Simulation summary

According to r2SCAN+rVV10, the reaction Sr-O + H2 → Sr-H + H-O of one molecule with one Sr-O bond in amorphous SrTiO3 (at one 2.48 Å bond picked as typical, with the attacked Sr bonded to 6 O, and the leaving O to 1 Ti and 3 Sr at angles of 99°, 110° and 149° to the bond, in the product) (remark: a learned potential made the glass; other bonds change too; reducing the cations instead may be far more favourable; the attacked bond doesn't fully break) has a distance between the attacked Sr and the leaving O of 2.58 angstrom, a separation between the Sr under attack and the incoming molecule's attacking H of 2.46 angstrom, a distance between the attacking H of the molecule and the transferred H of 3.19 angstrom and a leaving O–transferred H separation of 0.98 angstrom.